First-principles data

r2SCAN gives monoclinic Ti3W (P21/m) a formation enthalpy of 0.04 eV/atom.